First-principles data

amorphous SiO2 with 4.1 OH per nm², reaction O-H* + Ru(tmm)(CO)3 → O-Ru(CO)3(tmm·H)* (Ru(tmm)(CO)3 = tricarbonyl(trimethylenemethane)ruthenium) at a full inhibitor layer of trimethoxy(propyl)silane (bound by Si(nPr)(OMe)3 + H* → SiC5H13O2* + CH4O; 2.8 per nm²), less one molecule per cell,, 1.45 nm² cell by optB88-vdW//r2SCAN+rVV10 (remark: not checked against measurements; an unconfirmed saddle; one patch of a glass that a learned potential made; the slab has a lower form) -> transition-state energy (relative to the separated reactants) 0.43 eV, activation barrier (from the adsorbed state) 1.52 eV, shift of the transition-state energy by the inhibitor (inhibited less uninhibited surface, each at its best site) 0.53 eV